We ran r2SCAN+D4 on Ge2Si5H2 (No. 8) and found that its magnetic moment per atom is 0.00 Bohr magnetons per atom.

When HfSeS (No. 216) is calculated with r2SCAN+rVV10, the magnetic moment per atom is 0.00 Bohr magnetons per atom.

When ordered K0.875Li0.125Si (No. 205) is calculated with r2SCAN+rVV10, the magnetic moment per atom is 0.00 Bohr magnetons per atom.

When Y3N2H3 (R-3m) is calculated with SCAN, the magnetic moment per atom is 0.00 Bohr magnetons per atom.

When Ho3Sc2Ga3O12 garnet is calculated with r2SCAN (remark: 4f moments left out), the magnetic moment per atom is 0.00 Bohr magnetons per atom.

When NbRhSn (No. 216) is calculated with r2SCANh, the magnetic moment per atom is 0.00 Bohr magnetons per atom.

When HfTi3C3N (No. 160) is calculated with r2SCAN, the magnetic moment per atom is 0.00 Bohr magnetons per atom.

We ran r2SCAN on Cs2RbLuH6 (No. 87) and found that its magnetic moment per atom is 0.00 Bohr magnetons per atom.

When Cd3AsI3 (No. 36) is calculated with r2SCAN+rVV10, the magnetic moment per atom is 0.00 Bohr magnetons per atom.

When BaPb4Bi5Cu5O10Se5 (No. 85) is calculated with r2SCAN+rVV10, the magnetic moment per atom is 0.00 Bohr magnetons per atom.

When LiMg2AlTe4 (I-42m) is calculated with r2SCAN+rVV10, the magnetic moment per atom is 0.00 Bohr magnetons per atom.

We ran HSE06 on ZrSn2O4 (P21/c) and found that its magnetic moment per atom is 0.00 Bohr magnetons per atom.

We ran r2SCAN on MoGaGe (No. 43) and found that its magnetic moment per atom is 0.00 Bohr magnetons per atom.

When Pd12Cu3Sn4 (No. 176) is calculated with r2SCAN, the magnetic moment per atom is 0.00 Bohr magnetons per atom.

We ran r2SCAN+rVV10 on RbAsS6 (No. 11) and found that its magnetic moment per atom is 0.00 Bohr magnetons per atom.

When IrPt8Zn2Al (No. 123) is calculated with r2SCAN, the magnetic moment per atom is 0.00 Bohr magnetons per atom.

When Ni21Cd5In9Sb7 (No. 174) is calculated with r2SCAN (remark: the magnetic order is undecided), the magnetic moment per atom is 0.04 Bohr magnetons per atom.

We ran r2SCAN+rVV10 on RuSi2 (No. 64) and found that its magnetic moment per atom is 0.00 Bohr magnetons per atom.

We ran HSE06 on CsScSe2 (P63/mmc) and found that its magnetic moment per atom is 0.00 Bohr magnetons per atom.

We ran rev-vdW-DF2 on Nb3SbTe3Se2 (No. 8) and found that its magnetic moment per atom is 0.00 Bohr magnetons per atom.

When Ca3Fe3SbSi2O14 (No. 150) is calculated with r2SCAN+U (remark: the magnetic order is undecided), the magnetic moment per atom is 0.22 Bohr magnetons per atom.

When TlV4S8 (No. 160) is calculated with r2SCAN (remark: the magnetic order is undecided), the magnetic moment per atom is 0.00 Bohr magnetons per atom.

When RhIr (I41/amd) is calculated with r2SCAN, the magnetic moment per atom is 0.00 Bohr magnetons per atom.

When PbV2O7 (No. 205) is calculated with r2SCAN+U, the magnetic moment per atom is 0.00 Bohr magnetons per atom.